With HSE06 hybrid DFT, we obtain for monoclinic PbMgAsO4Cl (space group C2/c, no. 15) an average electron effective mass of 1.90 mₑ.

With vdW-DF3-opt2, we obtain for a neutral Al-on-Ga antisite in tetragonal GaAl2N3 (gallium aluminum nitride) (space group P4/nmm, no. 129) (48-atom host supercell, chemical potentials taken from the elemental phases) (remark: doubtful: it includes the strain energy of another functional's geometry) a formation energy of -2.7 eV.

Calculations on monoclinic Mg2ZrAgAuGa2 (space group P2/m, no. 10) with LAK yield a computed VBM–CBM gap of 0.0 eV.

Calculations on AgAlSeSO8 (space group Cm) with HLE17 (remark: doubtful) yield a hole effective mass (harmonic mean over directions) of 4.046 mₑ.